| formula | case | theory | remark | result |
|---|---|---|---|---|
| 5-layer stack of WS2 in AbA BaB AcA CaC AcA stacking | sites lettered from the bottom, anions in capitals | HSE06 on r2SCAN+rVV10 geometries | not checked against measurements | E_C − E_vac,top at 0.53 of the Γ→K path -3.855 eV; fraction of the CBM probability density in layer 1 from the bottom 15 %; fraction of the CBM probability density in layer 2 from the bottom 31 %; fraction of the CBM probability density in layer 3 from the bottom 27 %; fraction of the CBM probability density in layer 4 from the bottom 20 %; fraction of the CBM probability density in layer 5 from the bottom 7 % |
| a 5-layer stack of MoS2 in AbA CaC BcB CbC BaB stacking | sites lettered from the bottom, anions in capitals | HSE06 on r2SCAN+rVV10 geometries | not checked against measurements | K-valley conduction band edge E_c relative to the vacuum level on the upper side -4.269 eV; fraction of the CBM probability density in layer 1 from the bottom 0.00 %; fraction of the CBM probability density in layer 2 from the bottom 0.00 %; fraction of the CBM probability density in layer 3 from the bottom 50 %; fraction of the CBM probability density in layer 4 from the bottom 50 %; fraction of the CBM probability density in layer 5 from the bottom 0.00 % |
| a 5-layer stack of WSe2 in AbA BcB CaC AbA BcB stacking | sites lettered from the bottom, anions in capitals | rev-vdW-DF2 with spin-orbit coupling | not checked against measurements | E_C − E_vac,top at 0.56 of the Γ→K path -4.248 eV; fraction of the CBM probability density in layer 1 from the bottom 28 %; fraction of the CBM probability density in layer 2 from the bottom 39 %; fraction of the CBM probability density in layer 3 from the bottom 24 %; fraction of the CBM probability density in layer 4 from the bottom 8 %; fraction of the CBM probability density in layer 5 from the bottom 2 % |
| 5-layer stack of BN in Ab Bc Ca Ac Ba stacking | sites lettered from the bottom, anions in capitals | HSE06 on r2SCAN+rVV10 geometries | not checked against measurements | conduction band edge at M with respect to the vacuum level above the slab -1.164 eV; fraction of the CBM probability density in layer 1 from the bottom 3 %; fraction of the CBM probability density in layer 2 from the bottom 15 %; fraction of the CBM probability density in layer 3 from the bottom 39 %; fraction of the CBM probability density in layer 4 from the bottom 34 %; fraction of the CBM probability density in layer 5 from the bottom 8 % |